Task: estimate the HSE06 result for Cu on Zn's site next to Li on Zn's site in wurtzite ZnO (space group P63mc) (charge -1, spin 1/2, about Cs symmetry, nucleus: Cu with 4 O at 1.86 to 2.02 Å, part of the defect and with the most spin) (remark: transition-metal guests' couplings missed their lab check; much of the isotropic part may be the PAW potential's error; the orbital term is left out, and may be large).
Answer: isotropic hyperfine coupling constant a<sub>iso</sub> for ⁶³Cu -187 MHz